* amorphous form of InGaZnO4, Ga atom (bonded to 4 O; 2.60 Å from the defect) at an O vacancy holding one H (charge +1; as H on metal; the missing O was bonded to 1 In, 1 Ga and 1 Zn; nearest metals Zn at 1.9 Å, Ga at 2.0 Å, In at 2.2 Å, Ga at 2.6 Å and Ga at 2.9 Å): DFT-r2SCAN (remark: such values missed their lab check; a learned potential made the glass; the sign means little, as η is near 1) ⁷¹Ga C_Q -14.9 MHz, quadrupolar asymmetry 0.96